r2SCAN with a full core hole run on a-InGaZnO (In:Ga:Zn = 1:4:1), O atom (neighbours Ga at 1.84 Å (which has 4 O), Zn at 1.98 Å (4 O), Zn at 2.09 Å (4 O), Zn at 2.16 Å (4 O)), defect-free, quenched sample 8, 1 eV broadening, energy scale calibrated to ZnO's measured peak (remark: such values missed their lab check; a learned potential made the glass) finished: onset of the O K-edge absorption (where the cross-section reaches 0.25 Mb) = 532.42 eV, centroid of the O K-edge absorption (over 528 to 548 eV) = 538.40 eV, peak energy of the O K-edge absorption (1st of 3 peaks) = 535.1 eV, peak energy of the O K-edge absorption (2nd of 3 peaks) = 537.9 eV, peak energy of the O K-edge absorption (3rd of 3 peaks) = 545.4 eV
LAK with a full core hole on r2SCAN geometries run on amorphous InGaZnO4 generated with a cooling rate of 3 K/ps, O atom (neighbours Ga at 1.77 Å (which has 3 O), Ga at 1.83 Å (4 O), Zn at 2.08 Å (5 O); 3.12 Å from the defect) at an O vacancy (charge +2; the missing O was bonded to 1 In, 1 Ga and 1 Zn; nearest metals In at 2.1 Å, Ga at 2.4 Å, Zn at 2.7 Å, Ga at 3.6 Å and Ga at 3.7 Å), 1 eV broadening, energy scale calibrated to ZnO's measured peak (remark: such values missed their lab check; a learned potential made the glass; includes a lasting rearrangement of the glass) finished: onset of the O K-edge absorption (where the cross-section reaches 0.25 Mb) = 531.00 eV, centroid of the O K-edge absorption (over 528 to 548 eV) = 538.71 eV, peak energy of the O K-edge absorption (1st of 5 peaks) = 531.4 eV, peak energy of the O K-edge absorption (2nd of 5 peaks) = 536.0 eV, peak energy of the O K-edge absorption (3rd of 5 peaks) = 537.9 eV, peak energy of the O K-edge absorption (4th of 5 peaks) = 543.7 eV